First-principles data

1. C20H16Br2 (space group P-1, #2), at p = 1.5 GPa: HSE06+D3 largest H–ligand distance in the first coordination shell 1.084 Å, volume change -10.12 %
2. ordered AlTe0.5Se0.5 (space group P3m1, #156): PBEsol+D3 calculated direct band gap 1.276 eV
3. GeH3BrClF (space group Pnma, #62): r2SCAN+D3(BJ) ρ_calc 2.527 g/cm^3, average nearest-neighbor distance 1.744 Å, a 10.38 Å, length of lattice vector b 6.807 Å, cell parameter along the c axis 7.817 Å, mean distance between the germanium site and the 3 closest atoms 1.513 Å
4. Ti4K2O9 (space group C2/m, #12), under uniaxial strain of +2.4% in the [010] direction, other dimensions fixed: SevenNet-l3i5 (machine-learned potential) E_strained − E_unstrained 4.428 meV atom⁻¹, longitudinal stress in uniaxial tension (+) or compression (−) 4.189 GPa
5. ZnBe3Te3S (space group R3m, #160), Cm-ordered, unlike-pair fraction 50%: PET-OMAD-S+D3(BJ) (machine-learned potential) relative energy E_rel (reference: R3m ordering) 0.307 meV atom⁻¹
6. VNb3 (space group Cmcm, #63), uniaxial [001] strain of -1%: BEEF-vdW average volume per atom 17.0 Å^3/atom
7. C4H20Cl6Ir2O6 (space group P-1), +1.6% biaxial strain in the (001) plane: HSE06+D3(BJ) calculated energy band gap 3.75 eV
8. Ba2IrAl (space group R3m): HSE06 hybrid DFT stiffness matrix element C13 6.03 GPa, stiffness matrix element C33 22.13 GPa, stiffness matrix element C44 1.46 GPa, Poisson's ratio (Voigt–Reuss–Hill average) 0.381, polycrystalline longitudinal sound velocity 2.177 km s⁻¹, speed of sound (shear waves, polycrystal) 0.955 km s⁻¹
9. WPO4F (space group C2/c), -1% biaxial strain in the (001) plane: r2SCAN meta-GGA mean density of states in a window of roughly ±0.4 eV centred on EF 0.668 states/eV per atom, E_strained − E_unstrained 1.279 meV atom⁻¹, average of the two in-plane principal stresses (tension taken as positive) -1.249 GPa
10. C18H12N6NiS4 (space group P-1, #2): HSE06+D3(BJ) calculated energy band gap 2.08 eV
11. Pt2Nb3 (space group P63/mmc, #194): DFT (PBEsol) average volume per atom 18.9 Å^3/atom
12. CdCu2SiS2Se2 (space group C2, #5), [100]–[010] shear strain: +0.75%: r2SCAN+D4+SOC electron band mass 0.16 m₀